r2SCAN+rVV10 gives dimethylbis(methylcyclopentadienyl)hafnium adsorbed on a full inhibitor layer of butanethiol (bound by BuSH → C4H9S* + ½ H2; 5.7 per nm²) on Ru(0001) (clean surface) (A = 1.57 nm² per cell) a shortest hafnium–hydrogen distance, from the molecule to an inhibitor of 3.23 Å, a h(Hf) of the precursor above the uppermost heavy atom of the unperturbed layer of 3.4 Å and a net charge of the adsorbed molecule by Bader charge analysis of 0.01 e.